DFT results

Sc,W co-doped antipolar orthorhombic Pbca ZrO$_2$ with 6.25% Sc and 3.12% W on the cation sites, fully relaxed Zr$_{29}$Sc$_2$WO$_{64}$ supercell, one special quasi-random structure
functional: r2SCAN+rVV10
CN_eff(Sc): 6.8
average bond distance of Sc to its bonded neighbors: 2.169 angstrom
CN_eff(Zr): 6.8
average bond distance of Zr to its bonded neighbors: 2.146 angstrom
CN_eff(W): 6.6
average bond distance of W to its bonded neighbors: 1.983 angstrom

tetragonal (P42/nmc) ZrO2 with Sc on 6.25% of the cation sites and Cl on 3.12% of the anion sites, stress-free, one quasi-random Zr30Sc2O62Cl2 cell
functional: r2SCAN+rVV10
remark: the tetragonal cell is distorted, and is tetragonal only on average
CN_eff(Sc): 5.7
average bond distance of Sc to its bonded neighbors: 2.121 angstrom
CN_eff(Zr): 6.3
average bond distance of Zr to its bonded neighbors: 2.142 angstrom
CN_eff(O): 3.2
average bond distance of O to its bonded neighbors: 2.140 angstrom